First-principles data

We ran r²SCAN+rVV10 shifted to the HSE06 gap on C8H14F3PS (P-1) and found that its static index of refraction (electronic only) is 1.66, its optical dielectric constant is 2.76, its n(589 nm) is 1.68, its long-wavelength birefringence is 0.123, its birefringence (λ = 589 nm) is 0.136 and its constringence is 40.
When Na2AgHgCl5 (Cmc21) is calculated with r²SCAN+rVV10, the n(Ag 4d) per atom summed over filled states is 9.9, the barycentre of the filled part of the Ag 4d band referenced to the valence band edge E_v is -1.64 eV, the n(Hg 5d) per atom summed over filled states is 10, the barycentre of the filled part of the Hg 5d band referenced to the valence band edge E_v is -5.76 eV, the n(Cl 3p) per atom summed over filled states is 5.7 and the barycentre of the filled part of the Cl 3p band referenced to the valence band edge E_v is -2.33 eV.